DFT results

Li2Sr2Ta3O10 (I4/mmm), (001) surface by DFT-r2SCAN → surface formation energy 0.87 J m⁻²
beta-MgSO4, (111) face by DFT-r2SCAN → surface formation energy 0.70 J m⁻²